## Sb2SeSTe (space group Pm)
DFT-LDA results
energy of mixing from Sb2Se2Te and Sb2S2Te in the R3m structure: 6.535 meV/atom